[HSE06] clinopyroxene NaFeGe₂O₆ (remark: not the ground state): largest local magnetic moment (spin contribution) = 4.160 Bohr magnetons [experimental value: ordered moment 2.55 μB (monoclinic pyroxene, for Fe, 1.6 K, incommensurate helical model, not yet saturated, neutron powder diffraction)]
[r2SCAN] eta-AuSn₄ (Ccce), (001) surface plane, 13.0 Å slab: average nearest-neighbour interatomic distance = 2.785 angstrom, height difference between the highest and lowest nuclei in the film = 11.64 angstrom, minimum nearest-neighbour distance = 2.715 angstrom
[PBEsol] Pd8 Sb1 Se2 (C2/m), (100) surface plane, 20.9 Å slab: electron work function = 4.8 eV
[r2SCAN] Ni2 Ti3 Zr2 (C2/m), nickel-site silver, 1/8 substitution: substitution energy = 1.5 eV
[r2SCAN] Ti1 Zn3 Zr2 (P4/mmm): V/N = 17 Å3/atom
[PET-OMAD-S (machine-learned potential)] L12 Ni₃Sn, tin-site hafnium, 1/8 substitution: substitution energy = -1.1 eV
[r2SCAN] Sc2S (P63mc), Cl substituting for S, 1 in 8: substitution energy = 1.4 eV
[rev-vdW-DF2] Ba2 Pd4 Sb3 Sn1 (P4̄m2), neutral antimony monovacancy (5-fold site), 30-atom cell, chemical potentials of the pure elements (remark: doubtful: it includes the strain energy of another functional's geometry): E_form = 2.5 eV